Calculated properties

Q: What does MS-PBEl give for a (10-10) slab of CdPb5S6 in P-3m1 (film thickness 7.1 Å)?
A: The CBM depth below vacuum is 3.9 eV.

Q: What does DFT-r2SCAN give for CoNiCu5 in I4mm?
A: The lattice parameter a is 2.497 angstrom and the unit-cell parameter c is 25.15 angstrom.